Q: What does DD-r2SCANH with spin-orbit coupling give for LuMgScSe4 (Imma)?
A: The calculated bandgap energy is 2.5 eV.

Task: estimate the DFT (PBE) result for ZrFeSb (F-43m).
Answer: ΔH_f -0.4 eV/atom

Task: estimate the DFT (PBE) result for SrB2O4 (C2/c).
Answer: calculated direct band gap 5.06 eV

Q: What does DFT (PBE) give for Sc3Co4Al (I4/mmm)?
A: The ΔH_f is -0.4 eV/atom.

Q: What does r2SCAN+U+rVV10 fit to orders, Monte Carlo give for CrVCl4 (C2/c) (transition: Néel)?
A: The T_N from exchange constants fitted to spin-configuration energies is 72 K.

Q: What does r2SCAN meta-GGA give for Rh2GaBi (P63/mmc)?
A: The mass density is 11.53 g/cm^3, the formation energy with respect to competing phases is 106 meV atom⁻¹, the cohesive energy E_c is 4.35 eV/atom and the DOS(E_F) is 0.34 per eV per atom.

Task: estimate the DFT (PBE) result for rhombohedral SrUO4.
Answer: volume per atom 14 Å3/atom

Task: estimate the r2SCAN meta-GGA result for Eu4N2HCl (R-3m) (remark: the magnetic order is undecided).
Answer: max. atomic moment 6.65 μ_B, saturation magnetic polarisation J_s 2.14 T, Fermi-level spin polarization magnitude 100 % and energy gain of the FM state over the most stable alternative spin configuration 0.0 meV per magnetic atom

Q: What does PBEsol+DMFT at 600 K with a fixed double counting, paramagnetic give for Co5Pd (P-62m) (double counting: fixed, kelvin: 600)?
A: The DMFT gap in the paramagnetic phase is 0.0 eV, the m*/m_DFT from DMFT is 2.4, the Sommerfeld coefficient γ per formula unit from DMFT is 111.7 mJ/(mol K²), the largest long-lived local moment along one axis in paramagnetic DMFT is 0.9 μ_B and the largest DMFT instantaneous on-site magnetic moment (z component) is 1.67 μ_B.

Q: What does r2SCAN meta-GGA give for Rb2ZnPdF6 (Fm-3m)?
A: The ΔH_f is -2.5 eV/atom.

Q: What does r2SCAN meta-GGA give for LiCr2O4 (P21/c)?
A: The mass density is 4.72 g/cm^3, the cohesive energy E_c is 5.11 eV/atom and the DOS(E_F) is 0.213 per eV per atom.

Q: What does HSE06 hybrid DFT give for CsCaBr2Cl (I4/mmm)?
A: The calculated bandgap energy is 6.0 eV.

Task: estimate the r2SCAN+U result for Ba2CeUO6 (C2/m).
Answer: volume per atom 17 Å3/atom

Task: estimate the r2SCAN meta-GGA result for Ca2NiIrO6 (C2/m).
Answer: volume per atom 11 Å3/atom

Task: estimate the r2SCAN meta-GGA result for wurtzite-stannite Cu2HgSiS4.
Answer: bulk modulus K 79 GPa

Task: estimate the r2SCAN meta-GGA result for Th2AlH4 (I4/mcm).
Answer: avg. E_bind of H in the lattice 0.70 eV/atom, volume expansion on H insertion, relative to the empty host 12.2 %, decomposition energy after full hydrogen extraction (negative if stable) -6 meV atom⁻¹, energy above the convex hull with all hydrogen removed -6 meV atom⁻¹ and average binding energy per H atom 0.70 eV